- WGeO4 [Pmn21]: DFT (PBE) average volume per atom 11 Å3/atom